Computed values

Formula  System  Method  Remark  Result
near-interfacial nitrogen vacancy in the Si<sub>3</sub>N<sub>4</sub>/GaN(1-100) system  1.6 Å into the GaN from interface 2, at a site bonded to 4 Ga  HSE06  one site in one model; a metastable level; this method missed its lab check  vertical transition level relative to the valence band maximum of GaN, q = +2 → +1 1.71 eV; relaxation energy after the vertical transition from charge +2 to +1 1.00 eV; 1D configuration coordinate offset ΔQ, charge states +2/+1 3.9 amu^½ Å
vacant Ga site near the interface of pseudomorphic Al<sub>0.5</sub>Ga<sub>0.5</sub>N on GaN(0001)  6.2 Å into the GaN from interface 1, the Ga face, (0001), of GaN against Al0.5Ga0.5N, at a site bonded to 4 N  HSE06  one site in one model; this method missed its lab check  vertical transition level relative to the valence band maximum of GaN, q = 0 → -1 1.84 eV; relaxation energy after the vertical transition from charge 0 to -1 0.45 eV; vertical transition level relative to the valence band maximum of GaN, q = -1 → 0 0.91 eV; relaxation energy after the vertical transition from charge -1 to 0 0.48 eV; 1D configuration coordinate offset ΔQ, charge states 0/-1 1.7 amu^½ Å